## (101)-oriented alpha-cristobalite SiO2 with a silanol number of 4.9 OH/nm2 (all single silanols), reaction O-InEt2* + NH3 → O-InEt(NH2)* + C2H6 (co-reactant's ligand exchange; following O-H* + InEt3 → O-InEt2* + C2H6; the grafted In is bonded to one O and one OH of the surface), 1.63 nm² cell
r2SCAN+rVV10 results
remark: charges from the smooth valence density
net Bader charge of the reacting O at the TS: -1.49 e
net Bader charge of the reacting In at the TS: 1.57 e
net Bader charge of the reacting C at the TS: -0.30 e
net Bader charge of the reacting N at the TS: -1.37 e

## monoclinic hafnium dioxide (space group P21/c, No. 14), complex of a silicon dopant on a hafnium site and a carbon dopant on an oxygen site, charge -1, spin 1/2, on the O site with 4 Hf at a mean 2.20 Å, about C1 symmetry, nucleus: Hf with 6 O at 2.05 to 2.30 Å and 1 C at 2.51 Å, 2.51 Å from the atom with the most spin
HSE06 results
remark: this charge is never the stable one
spin density integrated over the atom's Voronoi cell: 0.019 electrons
PAW-sphere s spin population of the atom: 0.001 electrons
net p-electron spin within the atom's projector augmented-wave sphere: 0.001 electrons
d-orbital spin population in the atom's PAW sphere: 0.010 electrons

## Ga-Zn-O in the amorphous phase (Ga:Zn at. ratio 1:2), Ga atom (neighbours O at 1.82, 1.84 and 1.88 Å; nearest metal Zn at 3.02 Å; 1.88 Å from the defect) with the most spin in its sphere at an O vacancy holding one H (charge 0; as H on metal; the missing O was bonded to 1 Ga and 2 Zn; nearest metals Zn at 1.7 Å, Ga at 1.9 Å, Zn at 2.3 Å, Zn at 3.2 Å and Zn at 3.4 Å)
r2SCAN results
remark: not checked against measurements; a learned potential made the glass; it may ionize in a larger cell; this method's Ga and In couplings were 30 to 70% too small in two measured radicals; the isotropic part lacks core polarization; this form is never the stable one in HSE06
A_iso(⁶⁹Ga): 2005 MHz
⁶⁹Ga hyperfine tensor eigenvalue closest to zero: 1934 MHz
intermediate-magnitude principal value of the ⁶⁹Ga hyperfine tensor: 1935 MHz
largest-magnitude ⁶⁹Ga A-tensor principal component: 2145 MHz

## reaction IrCp(CO)2* → Ir(cyclo[CCHCHCHCH])(CO)2* + H* on Ir(211) precovered with 7.7 CO per nm², 1.82 nm² cell
harmonic transition-state theory on r2SCAN+rVV10//rev-vdW-DF2 results
remark: the same calculation in rev-vdW-DF2 missed its lab check on clean surfaces' barriers; an adsorbate's ring lies on the surface, and has nearly left its metal; an adsorbed state may be short-lived; may be too fast, as any rise to the separated fragments isn't counted
log10 k_fwd (s⁻¹) at 200 °C: 4.5
log10 k_fwd (s⁻¹) at 300 °C: 6.1
log10 k_fwd (s⁻¹) at 400 °C: 7.2

## amorphous mixed oxide of indium, gallium and zinc in the atomic proportions 3:2:1, O atom (bonded to 1 In, 1 Ga and 1 Zn; 2.63 Å from the defect) at an O vacancy holding one H (charge +1; as H on metal; the missing O was bonded to 1 In and 2 Ga; nearest metals Ga at 1.7 Å, Ga at 2.1 Å, In at 2.5 Å, Ga at 3.0 Å and Zn at 3.6 Å)
r2SCAN results
remark: such values missed their lab check; a learned potential made the glass
¹⁷O quadrupolar coupling constant C_Q: 5.90 MHz
EFG tensor asymmetry: 0.12

## clean (0001) surface of ruthenium, C atom (in C14H18Ru; bonded to 2 C and Ru, and to Ru of the surface) of reacted Ru(EtCp)2 (rearranged), coverage 0.99 per nm²
r2SCAN on r2SCAN+rVV10 geometries results
remark: other products may be lower
ground-state q_Bader(C): -0.23 e
net Bader charge of the core-ionized carbon atom, core-hole charge included: -1.03 e
extra electrons in the adsorbate's Bader volumes with the core hole relative to the ground state (overestimate of charge transfer): 0.93

## hydroxylated rutile SnO2(110) slab, 4.7 terminal OH and 4.7 μ-OH per nm², Ga atom (in C2H5Ga; bonded to C, and to 4 O of the surface) of the adsorbed product of the step O-H* + O-GaEt2* → (O)2GaEt* + C2H6 (earlier: GaEt3 binds at O-H and loses Et as C2H6), coverage 0.78 per nm²
PBEsol ΔSCF on r2SCAN+rVV10 geometries results
remark: its lab check passed, but had no case like this; its calibration, in a metal, may not carry over; the product may have lower forms
Ga 2p3/2 binding energy (referenced to the vacuum level of the adsorbate-free surface, calibrated to one measured line): 1122.76 eV

## 3C-carborundum, sulfur dopant on a carbon site, charge +1, 1 unpaired electron
r2SCAN results
S off-centering distance d_off: 0.00 Å